Calculated properties

Task: estimate the GGA-PBEsol result for Ir segregant at the Σ3 (112)[1-10] STGB in bcc Mo (areal solute density 1/0.73 nm⁻²) (remark: the same calculation in r2SCAN missed its lab check).
Answer: segregation energy from a substitutional site in bulk Mo (negative if bound) (most stable site) -0.56 eV